First-principles data

| Compound | Symmetry | Method | Volume [Å³ per atom] |
|---|---|---|---|
| NbVMo3 | No. 63 | PET-MAD-S 1.6 (machine-learned potential) | 16 |
| TiNbCo2Al10 | I4/mmm | r2SCAN | 15 |